Simulation summary

At the r²SCAN+rVV10 level, EtOH adsorbed on GaN(0001), with NH2 on three in four of the top Ga atoms and NH3 on the rest (0.95 intact molecules per nm²) (remark: the slab has an unscreened polarization field) shows a closest H···N hydrogen-bonding contact, adsorbate O-H as donor of 1.82 Å and a largest O-H bond length change upon adsorption of 0.028 Å.
According to PBE0-D3(BJ), gaseous Si(OMe)3(OtBu) has a molecular dipole of 0.43 D, a HOMO energy, E_HOMO of -7.99 eV, a calculated HOMO-LUMO energy gap of 7.80 eV, a zero-point correction of 671.9 kJ/mol, a S°_298 of 550 J/(mol K) and a harmonic frequency of the strongest IR band of 1149 1/cm.
According to HSE06 on r²SCAN geometries, a Zn atom (bonded to 4 O; 3.62 Å from the defect) at an O vacancy holding one H (charge +1; as H on metal; the missing O was bonded to 2 In and 1 Zn; nearest metals In at 2.0 Å, In at 2.1 Å, Zn at 2.2 Å, Zn at 3.1 Å and Ga at 3.2 Å) in low-density non-crystalline InGaZnO4 (mass density 5.24 g/cm³) (remark: such values missed their lab check; a learned potential made the glass) has a ⁶⁷Zn NMR quadrupolar coupling parameter C_Q of 24.8 MHz.
At the RPBE level, S in the Σ5 (001) twist grain boundary of FCC Rh (one segregated atom for every 0.72 nm² of boundary) (remark: only its sign in r2SCAN was checked against measurements) shows a free-surface minus interface segregation energy per solute atom (Rice-Wang, negative = embrittling), with the most stable site on either fracture surface of -2.57 eV.
According to scalar-relativistic Hartree-Fock, the phosphorus–iron neutral-atom pair in isolation (state: lowest found, energy reference: free atoms) (remark: not checked against measurements) has an E_int at R = 0.5 Å of 790.9 eV, an E_int at R = 0.6 Å of 460.5 eV, an E_int at R = 0.7 Å of 277.7 eV, an E_int at R = 0.8 Å of 164.2 eV, an E_int at R = 0.9 Å of 99.80 eV and an E_int at R = 1 Å of 63.13 eV.
According to LAK on r²SCAN geometries, an In atom (neighbours O at 2.09, 2.10, 2.22, 2.42 and 2.47 Å; nearest metal Zn at 3.14 Å; 2.26 Å from the defect) with the most spin in its sphere at an O vacancy (charge +1; the missing O was bonded to 1 In, 1 Ga and 1 Zn; nearest metals In at 2.3 Å, Zn at 2.3 Å, Ga at 2.6 Å, Zn at 3.2 Å and Ga at 3.6 Å) in amorphous multicomponent oxide with In, Ga and Zn cations in a mole ratio of 1:3:2 (remark: a learned potential made the glass; it may ionize in a larger cell; this form is never the stable one in HSE06) has a local s spin magnetization inside the PAW sphere of 0.076 electrons, an atomic p spin population (PAW sphere) of 0.052 electrons and a spin-up minus spin-down d occupation in the atom's PAW sphere of 0.012 electrons.
According to RPBE//r²SCAN+rVV10, the reaction OH(surface) + 1/2 Cl2(g) → Cl(surface) + 1/2 O2(g) + 1/2 H2(g) on hydroxylated rutile SnO2(110), with 4.7 terminal OH and 4.7 bridging OH per nm², after replacing 4.7 OH per nm² by Cl (surface unit cell of 1.29 nm²) (remark: not checked against measurements; sensitive to the slab's thickness) has a mean ΔE_rxn from zero up to this coverage of 1.26 eV.
At the binary-encounter-Bethe (BEB) theory on Hartree-Fock orbitals with an ωB97M-V threshold level, gaseous CrO2Br2 (name: dibromodioxochromium) (remark: not checked against measurements; its ionization threshold is unsure; Hartree-Fock's electronic state may differ from DFT's) shows a maximum total electron-impact ionization cross section of 12.0 Å² and an electron energy at the peak of the ionisation cross section of 79 eV.
At the dielectric-dependent range-separated hybrid r²SCAN level, interstitial Se inside the layer in free-standing monolayer 2H-MoSe2 shows a charge state with the lowest formation energy at midgap E_F of 0.00 e, a q_max (stable charge states) of 2 e and a lowest stable charge state of -1 e.
At the B3LYP-D4/C-PCM level, the second intermediate in the aqueous cleavage of the Ge-Si bond of GeH(SiH3)F-SiH3 (a cluster model of SiGe) by water (3 further explicit waters, in pure water, associative path; at this point: with the bond broken and a new group on the center) shows an interatomic distance r(Ge-Si) for the bond to the departing group of 4.198 Å, a Ge–O bond distance (new bond) of 1.803 Å and an angle subtended at the central atom by the added group and the leaving group of 46 degrees.
According to DD-PBE0 on HSE06 geometries, a substitutional zinc impurity at the gallium site in beta-Ga2O3 [C2/m] (charge 0, spin 1/2, on the Ga site with 4 O at a mean 1.84 Å, about Cs symmetry, nucleus: O with 3 Ga at 1.84 to 1.92 Å, 2.78 Å from the atom with the most spin, mean of 2 alike) has a Fermi contact hyperfine coupling a_iso of ¹⁷O of -2.90 MHz, an anisotropic part b of the ¹⁷O hyperfine interaction (A∥ = a_iso + 2b) of -3.85 MHz, an oxygen-17 quadrupole coupling constant (QCC) of 6.87 MHz and a spin-up minus spin-down electron count in the atom's Voronoi cell of 0.019 electrons.
According to r²SCAN + T-matrix and Boltzmann transport, a substitutional zinc impurity at the zirconium site in monoclinic ZrO2 (charge state -2, free-carrier scattering neglected, defect concentration 1 × 10²⁰ cm⁻³, directionally averaged) (remark: this method missed its lab check on dopants that give free carriers; the defect's scattering is probably a little low; the host's anharmonic force constants fit less well than usual) has a κ_ph at T = 200 K of 12.1 W m⁻¹ K⁻¹, a κ_ph at T = 400 K of 6.76 W m⁻¹ K⁻¹ and a κ_ph at T = 600 K of 4.92 W m⁻¹ K⁻¹.
At the HSE06 level, P21/c Hf0.5Zr0.5O2 with 12.5% of the cations replaced by Y and 12.5% by Ta (fully relaxed Hf12Zr12Y4Ta4O64 supercell, one special quasi-random structure) (remark: not checked against measurements) shows a smallest pseudocubic lattice constant of 5.153 Å, an intermediate pseudocubic lattice parameter of 5.201 Å and a longest pseudocubic axis of 5.328 Å.
At the RPBE on rescaled rev-vdW-DF2 geometries level, N_Ni in NiSi(010) (Ni/Si-terminated, site depth 0.1 Å) (b < a < c setting, N relaxes off-site) (remark: the same calculation in rev-vdW-DF2 missed its lab check on pure metals) shows an E_sub (N from NH3(g) − 3/2 H2(g), Ni to FM bulk Ni) of 1.37 eV and a segregation energy E_seg with respect to the same type of site at a depth of 5.0 Å (negative if this site is favoured) of -1.86 eV.
At the ωB97M-V/SMD//B3LYP-D4 level, the hydrolysis of the Si–C bond in SiF3-CH2SiH3 (a cluster model of SiC or SiCO) by water in aqueous solution (pure water, 3 explicit water molecules added, via the associative pathway) (remark: this method missed its lab check) shows a Gibbs free energy of the reactant complex relative to the separated reactants at 25 °C of 19.4 kJ/mol, a relative Gibbs energy of TS1 (Si-O formation, 25 °C, separated reactants taken as zero) of 32.9 kJ/mol, a ΔG for forming the first intermediate, an adduct, from the separate reactants at 25 °C of 23.0 kJ/mol, a relative Gibbs energy of TS2 (hydrogen transfer, 25 °C, separated reactants as zero) of 28.2 kJ/mol, a ΔG(IM2) relative to isolated reactants (adduct, T = 25 °C) of 23.6 kJ/mol and a Gibbs energy of the third transition state relative to the separated reactants (Si-C breaks and H transfer, 25 °C) of 150.2 kJ/mol.
According to LAK on r²SCAN geometries, an O atom (neighbours Ga at 1.92 Å (which has 5 O), Zn at 1.98 Å (5 O), Zn at 1.98 Å (4 O), Ga at 2.14 Å (4 O); 2.7 Å from the defect) at an O vacancy (charge 0; the missing O was bonded to 1 In, 1 Ga and 2 Zn; nearest metals Ga at 1.7 Å, In at 1.9 Å, Zn at 2.0 Å, Zn at 2.6 Å and Ga at 2.8 Å) in amorphous In-Ga-Zn oxide (In:Ga:Zn = 2:1:3) (remark: such values missed their lab check; a learned potential made the glass; it may ionize in a larger cell) has a ¹⁷O quadrupole coupling constant (C_Q) of 2.85 MHz and a quadrupolar asymmetry parameter η_Q of 0.21.
At the HISS + transition-state theory with r²SCAN prefactors level, oxygen vacancy in 1:1:2 amorphous In-Ga-Zn oxide (In:Ga:Zn cation ratio) (162-atom supercell, sample 7) (remark: a learned potential made the glass; not checked against measurements; corrected for the glass's own relaxation) shows a log D (base 10, D in cm²/s) for the +2 charge state at 100 °C of -20.4, a log D (base 10, D in cm²/s) for the +2 charge state at 200 °C of -16.2, a log D (base 10, D in cm²/s) for the +2 charge state at 300 °C of -13.6 and a log D (base 10, D in cm²/s) for the +2 charge state at 400 °C of -11.7.
At the ωB97M-V//ωB97X-D3(BJ) level, gaseous InH2(NMe2) (name: (dimethylamido)dihydridoindium) shows a weight of N-centered 2p orbitals in the vertical-ionization hole orbital of 71 %, a weight of H-centered 1s orbitals in the vertical-ionization hole orbital of 18 %, a weight of In-centered 5p orbitals in the vertical-ionization hole orbital of 6 % and a root-mean-square (RMS) radius of the orbital from which the electron is removed in vertical ionization of 1.5 Å.
At the rev-vdW-DF2//r²SCAN+rVV10 level, InMe2(OiPr) adsorbed on hydroxylated α-Al2O3(0001), with 15.3 bridging OH per nm² (0.73 intact molecules per nm²) (remark: not checked against measurements; counts from the monomer, though the vapour can be largely dimers) shows an adsorption energy, negative when adsorption is favourable of -1.77 eV.
According to r²SCAN+rVV10, one Ne atom in H-containing amorphous SiOCN (11 at.% H, simulated as Si40O40N18C10H14) (at one cell's bottleneck, in a ring of 11 Si, 2 C, 2 N and 7 O atoms, centred 2.25 Å from the nearest atom of the undisturbed glass, closest contact Ne to H 2.30 Å, at the transition state) (remark: the glass is a bond-switching model; the top is approximate, as no saddle converged) has a Ne Bader charge of -0.02 e, a Δr_max of the host atoms of 0.06 Å and a strain energy E_strain of the host glass of 0.01 eV.
According to optB88-vdW//rev-vdW-DF2, CH3C(O)CH2O* dissociation to CH3C(CH2)O* + O* at the (111) surface of copper (remark: not checked against measurements) has a Δ_rE for separately adsorbed species of 0.25 eV.
According to rev-vdW-DF2//r²SCAN+rVV10, bis(ethylcyclopentadienyl)ruthenium adsorbed on a full inhibitor layer of HCOOH (bound by HCOOH → CHO2* + ½ H2; 7.6 per nm²) on bare Ru(0001) (1.57 nm² cell) (remark: not checked against measurements) has a ΔE_ads for the molecularly adsorbed state (negative = stable) of -0.76 eV.
According to r2SCAN, NbN [Fm-3m] (stretched along [110], otherwise unconstrained) (remark: in r2SCAN the structure is unstable, or nearly so, even before it's strained) has a d_min(Nb–N) at peak stress (neighbor pairs of the unstrained lattice) of 2.19 Å and a maximum Nb–N bond length at peak stress (bonds as defined in the unstrained crystal) of 2.24 Å.
At the LAK on r²SCAN geometries level, a Zn atom (neighbours O at 1.95, 1.98, 2.01 and 2.06 Å; H at 1.81 Å; nearest metal Ga at 2.89 Å; 1.81 Å from the defect) at interstitial H (charge 0; as H on metal; nearest metals Zn at 1.8 Å, Zn at 2.3 Å, Zn at 2.4 Å, Ga at 2.7 Å and Ga at 2.8 Å) in amorphous GaZnO_x (Ga/Zn = 1/2) (remark: a learned potential made the glass; the structure isn't a minimum in HSE06; the isotropic part lacks core polarization; this form is never the stable one in HSE06) shows an isotropic HFCC of ⁶⁷Zn of -29.3 MHz, a ⁶⁷Zn hyperfine coupling A_xx (smallest-magnitude principal value) of -16.2 MHz, a ⁶⁷Zn HFC tensor principal value of intermediate magnitude of -31.3 MHz and a largest-magnitude principal value of the ⁶⁷Zn hyperfine tensor of -40.5 MHz.